- Zr3SnN (Cmcm), (1 0 0) slab, slab thickness = 6.9 Å: r²SCAN density of states within about 0.2 eV of the Fermi energy 0.698 states/eV per atom
- Y2NiSi2 (C2/m), (010) surface, 8.3 Å film: vdW-DF3-opt2 density of states within about 0.2 eV of the Fermi energy 0.882 states/eV per atom